Crystal; Case; Method; Remark; Result
gaseous GeCp(OH); name: (cyclopentadienyl)(hydroxo)germanium; G0W0@ωB97X-D3(BJ)//ωB97X-D3(BJ); not checked against measurements; "binding energy of occupied level 11 (counted from the highest, with levels of like energy grouped) 22.5 eV; binding energy of occupied level 12 (counted from the highest, with levels of like energy grouped) 26.9 eV; binding energy of occupied level 13 (counted from the highest, with levels of like energy grouped) 30.0 eV"
gaseous BCl2(OSiH3); name: dichloro(siloxy)borane; G0W0@ωB97X-D3(BJ)//ωB97X-D3(BJ); not checked against measurements; "binding energy of occupied level 11 (counted from the highest, with levels of like energy grouped) 20.2 eV; binding energy of occupied level 12 (counted from the highest, with levels of like energy grouped) 25.6 eV; binding energy of occupied level 13 (counted from the highest, with levels of like energy grouped) 26.3 eV; binding energy of occupied level 14 (counted from the highest, with levels of like energy grouped) 32.2 eV"